Simulation summary

[r2SCAN+rVV10] C18H18Cu3N18Na2O6 (P-1): calculated energy band gap = 0.97 eV
[r2SCAN+U] NbNi4Cu3O12 (Cm): calculated energy band gap = 0.00 eV